{"compound": "SnGaNaS4", "space_group": "I-4", "method": "r2SCAN+SOC", "electron band mass [m₀]": 0.42}
{"compound": "MgSrK2P2", "space_group": "P-4m2", "method": "DFT-r2SCAN", "electron band mass [m₀]": 0.22}
{"compound": "Hf2SSe3", "space_group": "P-1", "method": "rVV10", "remark": "doubtful", "electron band mass [m₀]": 0.41}
{"compound": "SrHe2TiF6", "space_group": "Fm-3m", "method": "r2SCAN+D3(BJ)", "remark": "doubtful", "electron band mass [m₀]": 5.27}
{"compound": "MgZn4Se2Te3", "space_group": "R3m", "method": "DFT-PBEsol", "electron band mass [m₀]": 0.12}
{"compound": "InCsC2S6", "space_group": "R-3", "method": "WC", "electron band mass [m₀]": 0.66}
{"compound": "B4P2AsSb", "space_group": "R3m", "method": "vdW-DF2", "electron band mass [m₀]": 0.34}
{"compound": "MgSn2S2Se", "space_group": "Immm", "method": "LAK", "electron band mass [m₀]": 0.30}
{"compound": "ZnHgMg2Se4", "space_group": "Pmm2", "method": "DFT-r2SCAN", "electron band mass [m₀]": 0.15}
{"compound": "Ag3PS4", "space_group": "I-42m", "method": "DFT-HSE06", "electron band mass [m₀]": 0.24}
{"compound": "Li3PSe4", "space_group": "Pmn2_1", "method": "DFT-r2SCAN", "remark": "doubtful", "electron band mass [m₀]": 0.70}
{"compound": "Al4P3As", "space_group": "P3m1", "method": "HLE17", "electron band mass [m₀]": 0.40}
{"compound": "BaSbH", "space_group": "R3m", "method": "r2SCAN-L", "electron band mass [m₀]": 0.41}
{"compound": "Ga2HgSeTe3", "space_group": "P1", "method": "optPBE-vdW", "electron band mass [m₀]": 0.08}
{"compound": "Pb4Se2STe", "space_group": "Pm", "method": "DFT-PBEsol", "remark": "doubtful", "electron band mass [m₀]": 0.47}
{"compound": "GaRbC2O6", "space_group": "R-3", "method": "mBEEF", "electron band mass [m₀]": 1.01}
{"compound": "Au3Ag3H4F2", "space_group": "Cm", "method": "TASK", "electron band mass [m₀]": 0.27}
{"compound": "AlLiSe2", "space_group": "P-4m2", "method": "rev-vdW-DF2", "electron band mass [m₀]": 0.20}
{"compound": "InB3N4", "space_group": "P-43m", "method": "TASK", "electron band mass [m₀]": 0.81}
{"compound": "Al2YB2N5", "space_group": "Imm2", "method": "DFT-r2SCAN", "electron band mass [m₀]": 0.42}
{"compound": "LuCuO2", "space_group": "R-3m", "method": "DFT-r2SCAN", "electron band mass [m₀]": 0.67}
{"compound": "Ba2AlInO5", "space_group": "Fmm2", "method": "HLE16", "electron band mass [m₀]": 0.54}
{"compound": "MoZnO4", "space_group": "P2_1/c", "method": "MS0", "electron band mass [m₀]": 2.76}
{"compound": "SrBaPBr", "space_group": "R3m", "method": "LAK", "electron band mass [m₀]": 0.68}